Calculated properties

Compound & Case & Functional & Remark & Cumulative average reaction energy up to this coverage, starting from zero [eV] \\
\hline
GaN(10$\bar{1}$0) with NH$_2$ singly capping each uppermost Ga and H singly capping each uppermost N, 6.1 NH$_2$ per nm² of which are substituted by Br & reaction NH2(surface) + 1/2 Br2(g) → Br(surface) + 1/2 N2(g) + H2(g), surface area of 0.99 nm² per cell & HSE06//r2SCAN+rVV10 & not checked against measurements & -0.28 \\
Ge(100)-(2×1), with one OH and one H on each dimer, and every OH on the same side of the row, after replacing 1.6 OH per nm² by Cl & reaction OH(surface) + 1/2 Cl2(g) → Cl(surface) + 1/2 O2(g) + 1/2 H2(g), 1.28 nm² cell & rev-vdW-DF2//r2SCAN+rVV10 & r2SCAN+rVV10 missed its lab check on metals & 0.94 \\
I adsorbed on clean Rh(111), coverage 12.1 nm⁻² & reaction HI(g) → I(surface) + 1/2 H2(g), surface area of 0.75 nm² per cell & r2SCAN+rVV10 & this method missed its lab check; a rebuilt layer, which a real surface needn't reach; r2SCAN+rVV10's magnetism here may be an artefact & -1.20 \\
initially clean diamond(100)-(2×1) with symmetric dimers after adsorption of 15.8 Cl atoms per nm² & reaction Cl(g) → Cl(surface), surface area of 1.01 nm² per cell & r2SCAN+rVV10 & this method missed its lab check on metals; a rebuilt layer, which a real surface needn't reach; r2SCAN+rVV10's magnetism here may be an artefact & -2.38 \\